r²SCAN run on Ba2UO2(PO4)2 (space group No. 2), (111) slab, top layer 2 O, then 4 O finished: surface energy γ = 0.48 J/m^2
r²SCAN run on SrAu2P4 (space group No. 70), (001) slab, top layer half a layer of Sr, then AuP2 finished: surface energy γ = 0.44 J/m^2
r²SCAN run on ScRhZn4 (space group F-43m), (100) surface, ending in half a plane of Rh over 2 Zn finished: surface energy γ = 1.74 J/m^2
r²SCAN run on Dy4MgRh (space group F-43m), (110) surface, ending in Mg over Rh, 5 Dy and Dy6Mg2Rh2 finished: surface energy γ = 1.22 J/m^2
r²SCAN run on Ti5Te (space group No. 65), (110) slab, top layer half a layer of Te, then Ti finished: surface energy γ = 1.40 J/m^2
r²SCAN run on D019 Mn3Ga (space group P63/mmc), (10-11) surface, ending in 2 Mn over MnGa finished: surface energy γ = 1.64 J/m^2
r2SCAN+rVV10 run on BaAuSbTe3 (space group P21/m), (001) surface, ending in Te over Sb, Te and Ba finished: surface energy γ = 0.41 J/m^2
r²SCAN run on Y2AgSe (space group No. 63), (010) slab, top layer Se, then Y finished: surface energy γ = 0.58 J/m^2
r2SCAN+rVV10 run on B2 CsI, (211) slab, top layer CsI, then CsI finished: surface energy γ = 0.23 J/m^2
r²SCAN run on RbBa2(N3)5 (space group No. 13), (210) slab, top layer 3 N, then 2 N, 3 N and RbBa2N3 finished: surface energy γ = 0.28 J/m^2
r2SCAN+rVV10 run on GdCBr (space group No. 12), (001) slab, top layer Br, then Gd finished: surface energy γ = 0.12 J/m^2
r²SCAN run on CaRhSn2 (space group No. 63), (010) slab, top layer Ca, then 2 Sn finished: surface energy γ = 0.71 J/m^2
r2SCAN+rVV10 run on CoBi3 (space group No. 14), (010) slab, top layer Bi, then 2 Bi finished: surface energy γ = 0.30 J/m^2
r²SCAN run on Aurivillius-phase Bi2W2O9 (space group No. 60), (100) slab, top layer half a layer of O, then O and W finished: surface energy γ = 0.92 J/m^2
r²SCAN run on hcp Zr, (10-11) slab, top layer Zr, then Zr finished: surface energy γ = 1.73 J/m^2 [lab value: Zr (α (hcp), P63/mmc): mean surface energy = 1.9 J/m²]
r²SCAN run on LaMg2Al9 (space group No. 166), (01-12) slab, top layer 3 Al, then Mg finished: surface energy γ = 0.86 J/m^2
r²SCAN run on Nb3Bi (space group Pm-3n), (211) surface, ending in Nb over NbBi finished: surface energy γ = 1.82 J/m^2
r²SCAN run on ZrSnTe (space group No. 129), (100) slab, top layer ZrSnTe, then ZrSnTe finished: surface energy γ = 0.90 J/m^2
r²SCAN run on BaCrN3 (space group No. 11), (10-1) slab, top layer N, then Ba finished: surface energy γ = 0.59 J/m^2
r2SCAN+rVV10 run on La6SiP2Se3 (space group No. 12), (100) slab, top layer La2PSe, then La2SiSe finished: surface energy γ = 0.79 J/m^2
r²SCAN run on Ru4Al3B2 (space group No. 123), (110) slab, top layer B, then RuAl2 finished: surface energy γ = 2.31 J/m^2
r²SCAN run on As2O5 (space group P41212), (101) surface, ending in As over O and O finished: surface energy γ = 1.21 J/m^2
r²SCAN run on Sc4GeAs2Se (space group P2/m), (111) surface, ending in Sc4GeAs2Se over Sc4GeAs2Se finished: surface energy γ = 0.74 J/m^2
r²SCAN run on AgBiCu2F8 (space group No. 97), (001) slab, top layer half a layer of Cu, then 4 F finished: surface energy γ = 0.53 J/m^2
r²SCAN run on BaTi2O5 (space group No. 12), (001) slab, top layer half a layer of Ba, then O finished: surface energy γ = 0.77 J/m^2
r²SCAN run on Cd4OS3 (space group No. 31), (010) slab, top layer Cd2S2, then CdO finished: surface energy γ = 0.49 J/m^2
r²SCAN run on Sc2GeO5 (space group No. 15), (110) slab, top layer O, then Ge finished: surface energy γ = 1.04 J/m^2
r²SCAN run on FeB-type ZrGe, (100) slab, top layer Ge, then Zr finished: surface energy γ = 2.14 J/m^2
r²SCAN run on DyPd2Ga (space group No. 62), (101) slab, top layer Dy, then Dy and Pd2Ga finished: surface energy γ = 1.28 J/m^2
r²SCAN run on WNiP2 (space group No. 194), (10-14) slab, top layer P, then P and W2Ni2 finished: surface energy γ = 1.62 J/m^2
r²SCAN run on Ga2Si2O7 (space group P21/c), (010) surface, ending in 2 O over Ga finished: surface energy γ = 1.22 J/m^2
r2SCAN+rVV10 run on maslovite (BiPtTe), (210) slab, top layer half a layer of Pt, then BiTe finished: surface energy γ = 0.72 J/m^2